Simulation summary

Q: What does rev-vdW-DF2 give for Ta$_5$V (P4/mmm)?
A: The DOS near E$_F$ (about ±0.2 eV) is 1.465 states/eV per atom.

Q: What does GGA-PBEsol give for Na$_2$Pt$_3$Te$_4$ (Fmmm)?
A: The DOS near E$_F$ (about ±0.2 eV) is 0.203 states/eV per atom.

Task: estimate the r²SCAN result for NbMo$_2$Al (Ama2) (on the lattice of WMo2Al).
Answer: DOS near E$_F$ (about ±0.2 eV) 0.618 states/eV per atom

Q: What does WC give for MoRhAg (Imm2)?
A: The DOS near E$_F$ (about ±0.2 eV) is 0.687 states/eV per atom and the average electron speed at the Fermi level is 3.975 10⁵ m/s.

Task: estimate the LDA result for YRh2NiB (P4/mmm) (+1% uniaxial strain along [100]).
Answer: DOS near E$_F$ (about ±0.2 eV) 0.068 states/eV per atom

Q: What does LDA give for NiAgAl$_2$ (R3m)?
A: The DOS near E$_F$ (about ±0.2 eV) is 0.432 states/eV per atom and the average electron speed at the Fermi level is 5.455 10⁵ m/s.

Task: estimate the HSE result for W$_4$ZnGeC$_2$ (P-6m2).
Answer: DOS near E$_F$ (about ±0.2 eV) 0.328 states/eV per atom

Task: estimate the GGA-PBEsol result for Sc$_2$Ni$_2$Te (P-6m2) (on the lattice of Y2Ni2Te) (remark: doubtful).
Answer: DOS near E$_F$ (about ±0.2 eV) 1.304 states/eV per atom

Q: What does GGA-PBEsol give for TaMo5 (Cmmm) (at 5 GPa)?
A: The DOS near E$_F$ (about ±0.2 eV) is 0.499 states/eV per atom.

Q: What does HSE give for Li$_5$CdCu$_4$ (Cmmm)?
A: The DOS near E$_F$ (about ±0.2 eV) is 0.248 states/eV per atom.

Q: What does PBEsol+SOC give for Ba$_3$CuN$_2$O (P4/mmm)?
A: The DOS near E$_F$ (about ±0.2 eV) is 0.492 states/eV per atom.

Task: estimate the WC result for Be$_5$Hf (P6/mmm).
Answer: DOS near E$_F$ (about ±0.2 eV) 0.249 states/eV per atom

Q: What does SCAN give for CoNi$_2$Cu (P4/mmm)?
A: The DOS near E$_F$ (about ±0.2 eV) is 0.702 states/eV per atom, the average electron speed at the Fermi level is 3.998 10⁵ m/s, the spin polarization P close to the Fermi level is -60.44 % and the maximum atom-resolved spin moment is 1.994 μ_B.

Task: estimate the PBEsol+SOC result for AgGa (R-3m).
Answer: DOS near E$_F$ (about ±0.2 eV) 0.342 states/eV per atom and average electron speed at the Fermi level 10.77 10⁵ m/s

Q: What does vdW-DF-cx give for Ca$_2$Pd$_4$SiGeAs$_2$ (Amm2)?
A: The DOS near E$_F$ (about ±0.2 eV) is 0.440 states/eV per atom.

Task: estimate the MS1 result for AlB2-type TiB$_2$ (P6/mmm) (-0.75% uniaxial strain along [11-20]).
Answer: DOS near E$_F$ (about ±0.2 eV) 0.135 states/eV per atom, strain-induced change in total energy 1.004 meV atom⁻¹ and applied uniaxial stress (σ > 0 for tension) -4.883 GPa

Task: estimate the rev-vdW-DF2 result for BaPdBiO$_6$ (P312) (on the lattice of BaPdSbO6).
Answer: DOS near E$_F$ (about ±0.2 eV) 0.970 states/eV per atom

Q: What does TM give for MoB4 (P63/mmc)?
A: The DOS near E$_F$ (about ±0.2 eV) is 0.132 states/eV per atom.

Q: What does GGA-PBEsol give for Cs$_2$NaCdF$_6$ (Fm-3m) (+3.6% biaxial strain in the (001) plane, other dimensions held)?
A: The DOS near E$_F$ (about ±0.2 eV) is 0.882 states/eV per atom, the strain-induced change in total energy is 10.61 meV atom⁻¹ and the average of the two in-plane principal stresses (tension taken as positive) is 2.381 GPa.

Q: What does r2SCAN+SOC give for TiNb$_5$ (Cmmm) (at 5 GPa)?
A: The DOS near E$_F$ (about ±0.2 eV) is 1.431 states/eV per atom.

Task: estimate the LDA (VWN) result for SrLa$_2$InN (P4/mmm).
Answer: DOS near E$_F$ (about ±0.2 eV) 0.635 states/eV per atom

Q: What does r2SCAN-L give for NiAgIn$_4$ (P4/mmm)?
A: The DOS near E$_F$ (about ±0.2 eV) is 0.400 states/eV per atom.

Q: What does HSE give for La$_2$CuSi (Amm2)?
A: The DOS near E$_F$ (about ±0.2 eV) is 0.909 states/eV per atom and the average electron speed at the Fermi level is 2.461 10⁵ m/s.

Task: estimate the GGA-PBEsol result for ordered Hg$_{0.8}$Mg$_{0.2}$S (R-3m) (remark: doubtful).
Answer: DOS near E$_F$ (about ±0.2 eV) 0.384 states/eV per atom